Computed values

gas-phase dissociation SiF2(NEt2) → SiF(NEt2) + F by PBE0-D3(BJ)//ωB97X-D3(BJ) (remark: not checked against measurements) => D_0 4.50 eV
gas-phase dissociation TeCl(OMe) → TeCl + OCH3 by r2SCAN-D4//ωB97X-D3(BJ) (remark: not checked against measurements) => D_0 2.05 eV
bond scission in a free Sn(OH)3 molecule to form Sn(OH)2 and OH by ωB97M-V//ωB97X-D3(BJ) (remark: not checked against measurements) => D_0 1.76 eV
cleavage of the TeI–H bond in gas-phase TeHI by ωB97M-V//ωB97X-D3(BJ) (remark: not checked against measurements) => D_0 2.50 eV
cleavage of the As(CF3)–H bond in gas-phase AsH(CF3) by B2GP-PLYP-D3(BJ)//ωB97X-D3(BJ) (remark: not checked against measurements) => D_0 2.86 eV
gas-phase dissociation SnMe3(OAc) → SnMe2(OAc) + CH3 by ωB97M-V//ωB97X-D3(BJ) (remark: not checked against measurements) => D_0 2.98 eV
gas-phase dissociation RuMe(CO) → RuMe + CO by ωB97M-V//ωB97X-D3(BJ) (remark: not checked against measurements) => D_0 1.84 eV
gas-phase dissociation Ga(C5Me5)Me → Ga(C5Me5) + CH3 by r2SCAN-D4//ωB97X-D3(BJ) (remark: not checked against measurements) => D_0 0.36 eV
cleavage of the InClI–Cl bond in gas-phase InCl2I by PBE0-D3(BJ)//ωB97X-D3(BJ) (remark: not checked against measurements) => D_0 3.56 eV
bond scission in a free Al(OH)2 molecule to form Al(OH) and OH by ωB97M-V//ωB97X-D3(BJ) (remark: not checked against measurements) => D_0 3.16 eV
gas-phase dissociation Hf(OEt) → Hf + OEt by r2SCAN-D4//ωB97X-D3(BJ) (remark: not checked against measurements; an atom's spin-orbit lowering may be too small; a structure keeps a stray imaginary mode) => D_0 5.10 eV
the gas-phase dissociation RhF(NH2) → RhF + NH2 by PBE0-D3(BJ)//ωB97X-D3(BJ) (remark: not checked against measurements; a ground state's spin is unsure) => D_0 2.86 eV
gas-phase dissociation TeCl(SMe) → Te(SMe) + Cl by ωB97M-V//ωB97X-D3(BJ) (remark: not checked against measurements) => D_0 2.60 eV
gas-phase dissociation InMe2(vinyl) → InMe(vinyl) + CH3 by B2GP-PLYP-D3(BJ)//ωB97X-D3(BJ) (remark: not checked against measurements) => D_0 2.65 eV
the gas-phase dissociation ZrF3(NH2) → ZrF2(NH2) + F by ωB97M-V//ωB97X-D3(BJ) (remark: not checked against measurements) => D_0 6.68 eV
gas-phase dissociation HfF4(thf) → HfF4 + THF, thf: tetrahydrofuran by PBE0-D3(BJ)//ωB97X-D3(BJ) (remark: not checked against measurements) => D_0 0.96 eV